Computed values

PET-OMat-S (machine-learned potential) predicts that Al3 As2 Ga1 Sb2 (space group P-4m2) has a stiffness matrix element C44 of 42.06 GPa, a polycrystalline Poisson's ratio ν (Hill average) of 0.254, an estimated Vickers hardness (empirical correlation) of 4.945 GPa, a longitudinal acoustic velocity (polycrystalline average) of 4.847 km/s, a polycrystalline transverse sound velocity of 2.782 km/s and a Debye characteristic temperature from elastic data of 307.9 K.
TPSS predicts that ordered Sc0.5In0.5N (space group R-3m) has an electron effective mass m* of 0.69 m₀.